| Formula | Space group | Theory | Result |
|---|---|---|---|
| Pb2TiGeO6 | P4mm, tetragonal | r²SCAN | shortest Ge–O bond length 1.74 Å; shortest Ti–O bond length 1.74 Å; shortest Pb–O bond length 2.50 Å |
| Cs2LiPuBr6 | P-3m1 | r2SCAN+U | shortest Li–Br bond length 2.78 Å; shortest Pu–Br bond length 2.86 Å; shortest Cs–Br bond length 3.91 Å |
| Y4Mg3Pd | P4/mmm, tetragonal | r²SCAN | shortest Y–Pd bond length 3.07 Å; shortest Y–Mg bond length 3.26 Å |
| Ag2AuTe5 | C2/m | r2SCAN+rVV10 | shortest Ag–Te bond length 2.73 Å; shortest Au–Te bond length 2.79 Å |
| Pd5GaSb | P4/mmm, tetragonal | r²SCAN | shortest Pd–Sb bond length 2.66 Å; shortest Pd–Ga bond length 2.73 Å; Pd–Pd nearest-neighbor distance 2.73 Å |
| CrTi3S6 | P-31c, trigonal | r²SCAN | shortest Ti–S bond length 2.41 Å; shortest Cr–S bond length 2.44 Å |
| Ba6Pd2Pt | Pnnm, orthorhombic | r²SCAN | shortest Ba–Pt bond length 3.09 Å; shortest Ba–Pd bond length 3.19 Å |
| Zr3Zn3Al2 | Cmcm, orthorhombic | r²SCAN | Zn–Zn nearest-neighbor distance 2.43 Å; shortest Zn–Al bond length 2.46 Å; shortest Zr–Zn bond length 2.79 Å |